Cu2HgGeTe2S2 (Fmm2)
functional: HSE12
remark: doubtful: it includes the strain energy of another functional's geometry
energy of mixing ΔE_mix (reference states: Cu2HgGeS4 and Cu2HgGeTe4, both in space group I-42m): 47.72 meV/atom

Cu2HgGeTe3S (Cm)
functional: HSE06
remark: doubtful: it includes the strain energy of another functional's geometry
energy of mixing ΔE_mix (reference states: Cu2HgGeS4 and Cu2HgGeTe4, both in space group I-42m): 20.45 meV/atom